K₄FrBr₅ in Immm, +3.6% uniaxial strain along [010], other dimensions held by GGA-PBEsol -> energy relative to the unstrained cell 4.191 meV/atom, uniaxial stress, positive in tension 0.894 GPa
HgNa₂K₂As₂ in R-3m by DFT-LDA -> bulk modulus 22 GPa
PdPtFeNb in I-4m2 by r²SCAN -> density 12.55 g/cm³, mean distance to the nearest neighbour 2.734 Å, lattice constant a 3.866 Å, lattice constant c 7.975 Å, mean distance from the Nb site to its 12 nearest neighbours 2.762 Å
HgCdMgS₃ in P-4m2 by r²SCAN -> density 4.869 g/cm³, mean distance to the nearest neighbour 2.502 Å, lattice constant a 4.131 Å, lattice constant c 17.33 Å, mean distance from the S site to its 4 nearest neighbours 2.521 Å
Pd2InGa in P4/mmm by r²SCAN -> resistivity at 300 K 16.5 μΩ cm
VPSe in Immm, on the lattice of NbPSe by r²SCAN (remark: doubtful; without LO-TO splitting) -> top optical phonon 270 cm⁻¹
Cd₂CaNa₂Te₄ in C2/m by r²SCAN -> density 4.639 g/cm³, mean distance to the nearest neighbour 2.926 Å, lattice constant a 17.24 Å, lattice constant b 4.478 Å, lattice constant c 8.776 Å, β of the conventional cell 119.8 °
Ti3Mo5 in P-4m2 by GGA-PBEsol (remark: without LO-TO splitting) -> top optical phonon 280 cm⁻¹
CuHf₄N₂S in P-6m2 by r²SCAN -> calculated band gap 0.00 eV
PdRhBa₂ in R3m, +2.25% uniaxial strain along [1-100] by HSE (remark: without LO-TO splitting) -> top optical phonon 204 cm⁻¹
InSbTe4 in C2/m by r²SCAN -> calculated band gap 0.00 eV
Lu in P63/mmc by BLYP -> density of states within about 0.2 eV of the Fermi level 1.781 states/eV per atom, mean Fermi velocity 2.828 10⁵ m/s
ordered GaP₀.₅As₀.₂₅Sb₀.₂₅ in I-4 by DFT-LDA -> energy of formation -0.29 eV per atom
KB₃S₅ in P1, -1.2% uniaxial strain along [010] by HSE -> lattice constant a 5.463 Å, lattice constant b 5.985 Å, lattice constant c 6.524 Å, density 2.010 g/cm³, mean distance to the nearest neighbour 1.980 Å, shortest distance from B to its first shell of neighbours 1.763 Å
AlZn₂Ca in R-3m, on the lattice of CaCu2Al by WC -> density of states within about 0.2 eV of the Fermi level 0.428 states/eV per atom, mean Fermi velocity 7.095 10⁵ m/s
K3ClI2 in P-3m1 by GGA-PBEsol -> bulk modulus 14 GPa